With transition-state theory on ωB97M-V//r²SCAN+rVV10, we obtain for the reaction OH* + Si(nBu)(OH)3 → C4H11O3Si* + H2O (Si(nBu)(OH)3 = butyltrihydroxysilane) on methylated amorphous SiO2 (a model of SiOCH), with 2.8 Si-CH3 and 1.4 OH per nm² (1.45 nm² cell, gas at 10 Pa) (remark: r2SCAN+rVV10 missed its lab check on sticking probabilities; one patch of a glass that a learned potential made; the slab may have a lower form; with estimated vibrations) a log10 of the net rate per site in s⁻¹ at 150 °C, ignoring competing reactions of -7.7, a log10 of the net rate per site in s⁻¹ at 250 °C, ignoring competing reactions of -6.9, a log10 of the net rate per site in s⁻¹ at 350 °C, ignoring competing reactions of -6.3 and a log10 of the net rate per site in s⁻¹ at 450 °C, ignoring competing reactions of -5.8.